crystal  space group  functional  calculated energy band gap [eV]  experimental value
MgPbP2  I-42d  HSE06  1.10  -
chalcopyrite CuAlSe2  I-42d  LDA  1.01  band gap 2.65 eV (chalcopyrite, 110 K, direct)
Ba2Ag  R-3m  HSE06  0.00  -
CuRh2  P-3m1  HISS  0.00  -